Computed values

Task: estimate the r²SCAN+rVV10 result for PtNi3O8 [P-3m1].
Answer: E_mix (ref. NiO2 and PtO2, both P-3m1) 24.04 meV atom⁻¹